Within r2SCAN, an O atom (neighbours Ga at 1.87 Å (which has 5 O), Ga at 1.91 Å (4 O), In at 2.19 Å (5 O), In at 2.38 Å (6 O)) in InGaZnO₄ in the amorphous phase (quenched, defect-free, sample ID 3) (remark: not checked against measurements; a learned potential made the glass) is found to have an O 1s binding energy shift in the initial-state approximation, relative to the O mean in the pristine film of 0.60 eV.
Within r2SCAN, an O atom (bonded to 2 In and 1 Ga; 1.62 Å from the defect) at interstitial H (charge -1; as a hydroxyl; nearest metals Ga at 2.4 Å, In at 2.7 Å, In at 2.8 Å, In at 2.8 Å and In at 3.2 Å) in amorphous In-Ga oxide (In:Ga = 2:1) (remark: not checked against measurements; a learned potential made the glass; it may ionize in a larger cell; metals trap two of the electrons, and in HSE06 such forms are almost never as stable as charge +1; without the cell's charged background, about 0.2 eV higher per unit of positive charge; with the core hole its sign may differ) is found to have an O 1s binding energy shift in the initial-state approximation, relative to the O mean in the pristine film of 0.17 eV and an initial-state chemical shift of the O 1s XPS binding energy from the same atom's defect-free value of 0.37 eV.
An O atom (bonded to 2 In and 1 Ga; 3.40 Å from the defect) at interstitial H (charge -1; as a hydroxyl; nearest metals Zn at 2.6 Å, Ga at 2.6 Å, Ga at 2.7 Å, In at 3.3 Å and In at 3.3 Å) in amorphous In-Ga-Zn oxide (In:Ga:Zn = 1:3:2) was studied in r2SCAN (remark: not checked against measurements; a learned potential made the glass; metals trap two of the electrons, and in HSE06 such forms are almost never as stable as charge +1; without the cell's charged background, about 0.2 eV higher per unit of positive charge; with the core hole its sign may differ), where its O 1s binding energy shift in the initial-state approximation, relative to the O mean in the pristine film equals -0.04 eV and its initial-state chemical shift of the O 1s XPS binding energy from the same atom's defect-free value equals -0.02 eV.
Within r2SCAN, an O atom (bonded to 3 In; 2.93 Å from the defect) at interstitial H (charge +1; as a hydroxyl; nearest metals In at 2.5 Å, In at 2.5 Å, In at 2.7 Å, In at 2.8 Å and In at 2.9 Å) in In₂O₃ in the amorphous phase (remark: not checked against measurements; a learned potential made the glass; without the cell's charged background, about 0.2 eV higher per unit of positive charge; with the core hole its sign may differ) is found to have an O 1s binding energy shift in the initial-state approximation, relative to the O mean in the pristine film of 0.20 eV and an initial-state chemical shift of the O 1s XPS binding energy from the same atom's defect-free value of 0.16 eV.